We ran r2SCAN on the Ru_Si substitutional defect at the coincidence-site-lattice interface of Si-terminated CoSi2(111) and Ti(0001) (one solute per 0.86 nm² of interface, lattice-matched at 7:12 surface cells with a 10.9° twist, mismatch strain of -2.2% and -2.2% taken up by Ti) (remark: not checked against measurements; an idealized interface, with no sites tried inside the Ti; the partner has distorted; a lower, rearranged form isn't counted; the host has moments that may be an artifact; the interface was relaxed in a higher electronic state; the conductor would break within itself first) and found that its free-surface segregation energy from a substitutional site in bulk CoSi2 (negative if bound) (solute on the Ti fracture surface) is 0.25 eV.
When CoSi2(111)/wurtzite AlN(000-1) coincidence interface with Si and N terminations respectively, Mn on a Si site (1 solute per 1.10 nm², 9:13 surface unit cell match, twist angle 13.9°, AlN strain 0.7% and 0.7%) is calculated with r2SCAN (remark: not checked against measurements; an idealized interface, with no sites tried inside the AlN; the conductor would break within itself first; includes a transfer of charge that parted faces wouldn't have), the free-surface segregation energy from a substitutional site in bulk CoSi2 (negative if bound) (solute on the AlN fracture surface) is -2.15 eV.